- SiO2(101) (α-cristobalite, 4.9 single SiOH/nm²), butanethiol adsorbed, in-plane cell area 1.63 nm², pressure of the gas 10 Pa: transition-state theory on rev-vdW-DF2//r²SCAN+rVV10 (remark: not checked against measurements) log10 of the equilibrium fractional coverage by the intact molecule, ignoring reactions (250 °C) -8.0